Computed values

- bare Ta(110), surface Ta atom (bonded to 9 Ta, and to N of the adsorbate; 0.1 Å above the adsorbate-free surface's top heavy atom) beside reacted NO (split into N (on Ta) and O (on Ta)), coverage 0.81 per nm²: PBEsol ΔSCF on r2SCAN+rVV10 geometries (remark: other products may be lower) Ta 4f7/2 core-level binding energy relative to E_F (calibrated against one experimental peak) 22.02 eV, Ta 4f7/2 binding energy shift relative to the substrate peak 0.45 eV